Mo_1 on Ru(0001)
functional: r2SCAN+rVV10
shortest distance to an Ru atom at the transition state of the lowest-barrier hop: 2.26 Å
height h at the TS of the most favorable hop, above the top atom of the clean surface: 1.74 Å
Bader charge in the transition state (TS) of the easiest hop: 0.50 e
unsigned Hirshfeld spin moment of the adatom in the transition state for the easiest hop: 0.00 μ_B